YAl2 (Fd-3m), hop of a host Y atom into an adjacent Y vacancy, migration path of 3.4 Å, initial-to-final site vector (-0.25, 0.25, 0.25) in crystal coordinates
functional: PBEsol
remark: not checked against measurements
migration energy Em: 0.68 eV

Cu (Fm-3m), jump of one solute Al atom into a neighboring Cu vacancy, 2.53 Å jump with fractional vector 0, 0.5, 0.5
functional: PBEsol
remark: not checked against measurements
migration energy Em: 0.59 eV

WAl5 (P6322), hop of a host Al atom into an adjacent Al vacancy, 2b-to-6g migration on the aluminum sublattice over 2.75 Å, displacement (0.34, 0.34, 0.25) in units of the lattice vectors
functional: r2SCAN
remark: not checked against measurements
migration energy Em: 0.86 eV
backward hop barrier: 0.62 eV

HfSi2 (Cmcm), jump of one host Si atom into a neighboring Si vacancy, 2.58 Å jump with fractional vector -0.5, 0, -0.5, from the 4c Si site whose nearest neighbor is Si at 2.58 Å to an equivalent one
functional: RPBE
remark: not checked against measurements
migration energy Em: 0.70 eV

Ru (P63/mmc), vacancy-mediated jump of one Zr solute atom into an adjacent vacant Ru site, migration path of 2.64 Å, initial-to-final site vector (0.33, 0.67, 0.5) in crystal coordinates
functional: PBEsol
remark: not checked against measurements
migration energy Em: 0.42 eV

Al3Zr4 (P6/mmm), hop of a host Al atom into an adjacent Al vacancy, migration path of 2.72 Å, initial-to-final site vector (0.5, 0.5, 0) in crystal coordinates
functional: RPBE
remark: not checked against measurements
migration energy Em: 1.03 eV

Ir (Fm-3m), vacancy-mediated jump of one Sn solute atom into an adjacent vacant Ir site, migration path of 2.72 Å, initial-to-final site vector (0, 0.5, 0.5) in crystal coordinates
functional: RPBE
remark: not checked against measurements
migration energy Em: 0.66 eV

Mo (Im-3m), vacancy-mediated jump of one Zn solute atom into an adjacent vacant Mo site, migration path of 2.73 Å, initial-to-final site vector (0.5, 0.5, 0.5) in crystal coordinates
functional: RPBE
remark: not checked against measurements
migration energy Em: 0.40 eV